First-principles data

ReSn4 [I4/mmm] was studied in PBEsol, where its bulk modulus equals 81 GPa.

Within HSE03, PdNiAuIn [Pmmm] is found to have a bulk modulus of 150 GPa.